Calculated properties

Formula & Symmetry & Case & Functional & Remark & Result \\
\hline
ordered TiSi0.5Ge0.5 & C2/m & - & DFT (PBE) & - & density of electronic states g(E) within roughly 0.2 eV on either side of the Fermi level 0.546 states/eV per atom \\
Ru2Si & P6_3/mmc & at a pressure of 16 GPa & rev-vdW-DF2 & - & density of electronic states g(E) within roughly 0.2 eV on either side of the Fermi level 1.263 states/eV per atom \\
LaCoAl2 & Cmmm & biaxially strained by +3% in the (001) plane, cell otherwise fixed & DFT (PBEsol) & - & density of electronic states g(E) within roughly 0.2 eV on either side of the Fermi level 1.010 states/eV per atom; strain energy 21.90 meV per atom; mean biaxial stress (tension positive) 5.356 GPa \\
SrZn2Sb2 & P-3m1 & at a pressure of 8 GPa & RPBE+SOC & doubtful & density of electronic states g(E) within roughly 0.2 eV on either side of the Fermi level 0.038 states/eV per atom \\